| Compound | Symmetry | System | Theory | Calculated smallest direct gap [eV] |
|---|---|---|---|---|
| CN8Si5 | F-43m | - | GFN1-xTB (tight binding) | 3.502 |
| Ge2Sc2O5 | P-3m1 | on the lattice of Ge2Ga2O5 | rev-vdW-DF2 | 0.555 |
| S8Sn3Zr | R-3m | +3% biaxial strain parallel to (0001) | PBE0@PBE | 2.071 |
| O3SiZn | C2/m | - | GW (G₀W₀@PBE) | 5.151 |